DFT results

| Crystal | Symmetry | Case | Method | Remark | Result |
|---|---|---|---|---|---|
| Ti4FeS8 | C2/m | - | r²SCAN | - | shortest Ti nearest-neighbour distance 2.377 angstrom; maximum distance from Ti to its first-shell neighbors 2.466 angstrom |
| SrAl₆ZrO₁₂ | C2 | -2% biaxial strain in the (100) plane | LDA | - | calculated band-gap energy 3.36 eV |
| MgCo₃Ti₄O₁₂ | Im3̄ | - | r²SCAN | - | largest local magnetic moment (spin contribution) 2.650 Bohr magnetons |
| Ni₂NH | P4̄m2 | - | LDA | doubtful | density of states within about 0.2 eV of the Fermi energy 0.220 states/eV per atom |
| Li₈HfO₆ | R3̄ | +2.4% biaxial strain in the (11-20) plane, other dimensions held | GGA-PBEsol | - | E_strained − E_unstrained 7.044 meV atom⁻¹; mean in-plane stress (negative in compression) 5.331 GPa |
| W₃ZrGeSi₇ | I4mm | - | GGA-PBE | - | density of states within about 0.4 eV of the Fermi energy 0.279 states/eV per atom |
| TaO₂F | P4₂/mmc | -2.4% biaxial strain in the (100) plane | LDA | - | E_strained − E_unstrained 35.92 meV atom⁻¹; mean in-plane stress (negative in compression) -17.63 GPa |
| MgSnO₂ | P4mm | at 1 GPa | PBE+D3(BJ) | - | calculated band-gap energy 1.32 eV |
| CoNi₃Cu₂Sn₆ | P3̄m1 | - | LDA | - | mean atomic volume 16.7 Å³/atom |
| ordered Sn₀.₂Si₀.₈C | Imm2 | +1% biaxial strain in the (001) plane | GFN1-xTB (tight binding) | doubtful | hole eff. mass (directional harmonic avg.) 0.815 m_0 |
| Ru₅Ni₃Ag₂ | Cmmm | on the lattice of Ru5Pt3Ag2 | GGA-PBE | - | density of states within about 0.2 eV of the Fermi energy 1.588 states/eV per atom |
| HfSiCSn | R3m | - | r2SCAN+rVV10 | - | density of states within about 0.2 eV of the Fermi energy 0.512 states/eV per atom; ⟨vF⟩ 3.648 10⁵ m/s |